Calculations on a 4-layer GaS stack in AbbA BccB CaaC AccA stacking order (sites labeled bottom to top, uppercase for anions and lowercase for cations) with DFT (LDA) (remark: not checked against measurements; the LDA lacks long-range dispersion) yield an interlayer binding energy per unit area per interface of 8.46 meV/Å².